First-principles data

LDA on r²SCAN+rVV10 geometries run on a shorted capacitor of polar (Pca21) Hf0.5Zr0.5O2 (001) between W(110) electrodes, 8 cation planes thick, ordered alloy, bcc W strained to fit the film, single domain, polarization counted from cubic fluorite, with Ga in place of all the outermost cations and 1/2 O removed for each outermost cation at its top interface, polarized away from the top interface (remark: the same calculation in HSE06 missed its lab check; an interface reacted) finished: Φ_n (P pointing away from the interface) = 2.50 eV, n-type Schottky barrier with polarisation pointing towards the interface = 1.68 eV, φ_Bp at the interface where P points from the electrode into the film = 1.49 eV, Schottky barrier for holes Φ_Bp (P toward the contact) = 2.31 eV
PBEsol on r²SCAN+rVV10 geometries run on short-circuited Rh(111)/Hf₀.₅Zr₀.₅O₂(111)/Rh(111) capacitor with the film in the ferroelectric Pca2_1 phase, 6 cation planes thick, ordered alloy, fcc Rh strained to fit the film, abrupt single-domain model, polarization counted from cubic fluorite, with 1/2 O removed and 1/2 F added for each outermost cation at its top interface, polarized toward the top interface (remark: the same calculation in HSE06 missed its lab check) finished: Φ_n (P pointing away from the interface) = 1.76 eV, n-type Schottky barrier with polarisation pointing towards the interface = 1.72 eV, φ_Bp at the interface where P points from the electrode into the film = 2.24 eV, Schottky barrier for holes Φ_Bp (P toward the contact) = 2.28 eV